HSE06 hybrid DFT run on TlSbO4 (Cmmm, orthorhombic) (remark: doubtful: it includes the strain energy of another functional's geometry) finished: E_f = -1.07 eV/atom